DFT results

When the first intermediate in the aqueous cleavage of the Ti-O bond of Ti(OH)3-OTi(OH)3 (a cluster model of TiO2) by acetic acid (3 further explicit waters, etchant at 1 mol/L, a path on which the metal first binds the new group; at this point: with the bond whole and a new group other than water on the metal) is calculated with ωB97M-V/SMD//B3LYP-D4, the Wiberg bond index of the Ti–O bond to the leaving group is 1.01, the net atomic charge of the titanium centre from intrinsic atomic orbitals is 1.47 e and the IAO charge q(O) of the leaving atom is -0.70 e.

When the first transition state in the aqueous cleavage of the Ti-O bond of Ti(OH)3-OTi(OH)3 (a cluster model of TiO2) by HF2⁻ (no further explicit waters, etchant at 1 mol/L, a path on which the metal first binds the new group; at this point: Ti-F forms and H transfer) is calculated with ωB97M-V/SMD//B3LYP-D4, the Wiberg bond index of the Ti–O bond to the leaving group is 0.91, the net atomic charge of the titanium centre from intrinsic atomic orbitals is 1.50 e, the IAO charge q(O) of the leaving atom is -0.77 e and the Wiberg bond index of the forming Ti–F bond is 0.09.

When TS3 (Ti(OH)3-OTi(OH)3 + H3PO4, Ti–O cleavage path, TiO2 cluster model, aq.) (1 further explicit water, etchant at 1 mol/L, a path on which the metal first binds the new group; at this point: Ti-O forms) is calculated with ωB97M-V/SMD//B3LYP-D4, the Wiberg bond index of the Ti–O bond to the leaving group is 0.67, the net atomic charge of the titanium centre from intrinsic atomic orbitals is 1.55 e, the IAO charge q(O) of the leaving atom is -0.77 e and the Wiberg bond index of the forming Ti–O bond is 0.07.

When the first intermediate in the aqueous cleavage of the Ti-O bond of TiF3-OSi(OH)3 (a cluster model of a silicate of Ti) by HF2⁻ (3 further explicit waters, etchant at 1 mol/L, a path on which the metal first binds the new group; at this point: with the bond whole and a new group other than water on the metal) is calculated with ωB97M-V/SMD//B3LYP-D4, the Wiberg bond index of the Ti–O bond to the leaving group is 1, the net atomic charge of the titanium centre from intrinsic atomic orbitals is 1.61 e and the IAO charge q(O) of the leaving atom is -0.85 e.